Computed values

According to DFT-r2SCAN, self-trapped holes (a peroxide at charge +2) in amorphous Ga-Zn oxide (Ga:Zn = 1:1) (on atoms within a few Å of an O site at the top of the valence band, originally bonded to Ga at 1.85 Å, Zn at 1.92 Å, Zn at 2.04 Å) (remark: a learned potential made the glass; not checked against measurements, and a related check on crystals missed; a single hole may be bound too weakly; one site in one model; a lower form of another sort isn't counted; the holes would rather be in the valence band) has an effective U of the defect of -0.28 eV.
According to DFT-r2SCAN, amorphous indium gallium zinc oxide (In:Ga:Zn = 2:1:2 in atomic ratio) with interstitial oxygen (at a site where it rests at charge 0 as a peroxide ion, with O bonded to Zn at 1.94 Å, Zn at 1.95 Å, and O bonded to Ga at 1.90 Å, Zn at 2.10 Å) (remark: a learned potential made the glass; not checked against measurements, and a related check on crystals missed; a single hole may be bound too weakly; one site in one model; includes a lasting rearrangement of the glass; a lower form of another sort isn't counted) has an effective U of the defect of -0.78 eV.
At the HISS level, P_Si near the SiO2/Si3N4 interface (0.9 Å into the amorphous SiO2 from interface 2, at a site bonded to 1 N + 3 O) (remark: one site in one model; the same calculation in HSE06 missed its lab check) shows an effective correlation energy U (negative for negative-U behavior), charge state 0 of -0.37 eV.
At the DFT-r2SCAN level, interstitial H near the Al2O3/In0.5Ga0.5As(110) interface (8.0 Å into the In0.5Ga0.5As from interface 2, the lower (110) face of In0.5Ga0.5As against Al2O3, bonded to 1 As at charge +1, bonded to 1 Ga at charge -1) (remark: one site in one model; its depth differs with its charge; the same calculation in HSE06 missed its lab check) shows an effective correlation energy U (negative for negative-U behavior), charge state 0 of -0.73 eV.
At the DFT-HSE06 level, V_Ge near the pseudomorphic Ge/Si(001) interface (8.0 Å into the Ge from interface 1, at a site bonded to 4 Ge) (remark: one site in one model; this method missed its lab check) shows an effective correlation energy U (negative for negative-U behavior), charge state -1 of 0.20 eV.
At the DFT-HSE06 level, near-interface Zn_Hf in an a-HfO2/a-InGa3Zn2O8 stack (1.0 Å into the amorphous HfO2 from interface 1, at a site bonded to 5 O) (remark: one site in one model; involves a charge at which the stack's own anions bond to each other; not converged with the cell's size; this method missed its lab check) shows an effective correlation energy U (negative for negative-U behavior), charge state -1 of -1.13 eV.
At the HISS level, V_N near the a-Al2O3/a-Si3N4 interface (4.1 Å into the amorphous Si3N4 from interface 2, at a site bonded to 2 Si) (remark: one site in one model; the same calculation in HSE06 missed its lab check) shows an effective correlation energy U (negative for negative-U behavior), charge state 0 of 0.22 eV.
At the TASK level, V_Si near the HfSiO4/Si(001) interface (1.8 Å into the Si from interface 1, the upper (001) face of Si against HfSiO4, at a site bonded to 4 Si) (remark: one site in one model; a nearby site is lower; a lower state of another sort isn't counted; the defect moves or rebonds away from this site; includes a wider rearrangement of the stack; the same calculation in HSE06 missed its lab check) shows an effective correlation energy U (negative for negative-U behavior), charge state +1 of 0.74 eV.
At the DFT-HSE06 level, amorphous indium gallium zinc oxide (In:Ga:Zn = 2:3:1 in atomic ratio) with interstitial oxygen (at a site where it rests at charge 0 as a peroxide ion, with O bonded to Ga at 1.97 Å, In at 2.33 Å, In at 2.57 Å, and O bonded to In at 2.28 Å, In at 2.43 Å) (remark: a learned potential made the glass; not checked against measurements, and a related check on crystals missed; a single hole may be bound too weakly; one site in one model) shows an effective U of the defect of -0.64 eV.
According to DFT-r2SCAN, amorphous indium gallium zinc oxide (In:Ga:Zn = 2:1:1 in atomic ratio) with interstitial oxygen (at a site where it rests at charge 0 as a peroxide ion, with O bonded to Ga at 2.05 Å, In at 2.49 Å, In at 2.60 Å, and O bonded to In at 2.15 Å, In at 2.21 Å) (remark: a learned potential made the glass; not checked against measurements, and a related check on crystals missed; a single hole may be bound too weakly; one site in one model; includes a lasting rearrangement of the glass; a lower form of another sort isn't counted) has an effective U of the defect of -0.95 eV.
At the DFT-r2SCAN level, V_O near the a-La2O3/a-HfO2 interface (2.3 Å into the amorphous La2O3 from interface 1, at a site bonded to 4 La) (remark: one site in one model; a lower electronic state wasn't relaxed; includes a wider rearrangement of the stack; a lower structure may be missing; the same calculation in HSE06 missed its lab check) shows an effective correlation energy U (negative for negative-U behavior), charge state +1 of -0.04 eV.
According to DFT-r2SCAN, interstitial Ga near the interface of amorphous HfO2 on amorphous In3GaZn2O8 (3.5 Å into the amorphous HfO2 from interface 1, bonded to 5 O at charge +3, bonded to 1 Hf + 3 O at charge +1) (remark: one site in one model; not converged with the cell's size; the same calculation in HSE06 missed its lab check) has an effective correlation energy U (negative for negative-U behavior), charge state +2 of -0.99 eV.
According to DFT-HSE06, interstitial carbon near the interface between nitrided SiO2 and 4H-SiC(11-20) (2.3 Å into the 4H-SiC from interface 2, bonded to 1 C + 1 N + 1 Si at charge +2, bonded to 4 Si at charge -1) (remark: one site in one model; the defect moves or rebonds away from this site; its depth differs with its charge; this method missed its lab check) has an effective correlation energy U (negative for negative-U behavior), charge state +1 of 1.33 eV and an effective correlation energy U (negative for negative-U behavior), charge state 0 of 1.96 eV.
According to TASK, an As vacancy near the HfO2/Ga-terminated GaAs(001) interface (4.7 Å into the GaAs from interface 1, the upper cation-terminated (001) face of GaAs against HfO2, at a site bonded to 4 Ga) (remark: one site in one model; the defect moves or rebonds away from this site; not converged with the cell's size; the same calculation in HSE06 missed its lab check) has an effective correlation energy U (negative for negative-U behavior), charge state -1 of 0.52 eV and an effective correlation energy U (negative for negative-U behavior), charge state -2 of -0.55 eV.
According to HISS, self-trapped holes (a peroxide at charge +2) in amorphous InGaZnO4 (cooled at 3 K/ps) (on atoms within a few Å of an O site at the top of the valence band, originally bonded to Ga at 1.86 Å, Zn at 2.01 Å, Ga at 2.08 Å, Zn at 2.16 Å) (remark: a learned potential made the glass; not checked against measurements, and a related check on crystals missed; a single hole may be bound too weakly; one site in one model; includes a lasting rearrangement of the glass) has an effective U of the defect of -0.87 eV.
According to HISS, an Al vacancy near the interface of Si3N4 on the polar faces of Al0.25Ga0.75N (5.8 Å into the Al0.25Ga0.75N from interface 1, the metal face, (0001), of Al0.25Ga0.75N against Si3N4, at a site bonded to 4 N) (remark: one site in one model; the same calculation in HSE06 missed its lab check) has an effective correlation energy U (negative for negative-U behavior), charge state -1 of 0.30 eV.